Computed values

r2SCAN meta-GGA predicts that Zr5Sb4 in P63/mcm has a density of states within about 0.4 eV of the Fermi level of 0.563 states/eV per atom.